Calculated properties

Formula  Space group  System  Functional  Remark  Equilibrium activation energy of diffusion by Al vacancies, from its most stable site (Au-rich) [eV]  Equilibrium activation energy of diffusion by Al vacancies, from its most stable site (Al-rich) [eV]
AuAl2  Fm-3m  dissolved Fe, rich limits set by the pure elements or spontaneous vacancies, ignoring other compounds  r2SCAN meta-GGA  this method missed its lab check; this route is in doubt  2.13  4.39